DFT results

tetragonal MgF2(100) grown on rhombohedral Ba3W2O9(11-23), lattice match 2 by r2SCAN+rVV10 => work per unit area to separate the interface into two free surfaces 0.702 J/m^2, smallest cross-interface atomic separation 2.00 Å, interface dipole Δ 1.04 eV
cubic NaCl(100) grown on orthorhombic ZnCl2(100), lattice match 2 by r2SCAN+rVV10 => work per unit area to separate the interface into two free surfaces 0.377 J/m^2, smallest cross-interface atomic separation 2.36 Å, interface dipole Δ -1.58 eV
cubic TaN(100) grown on cubic NbN(100) by r2SCAN+rVV10 => work per unit area to separate the interface into two free surfaces 3.47 J/m^2, smallest cross-interface atomic separation 2.21 Å, ΔΦ (TaN relative to NbN) -0.127 eV
Im-3m W(110) on Fm-3m Cu(111), fit 3 by r2SCAN+rVV10 => work per unit area to separate the interface into two free surfaces 4.20 J/m^2, smallest cross-interface atomic separation 2.49 Å, ΔΦ (W relative to Cu) 0.246 eV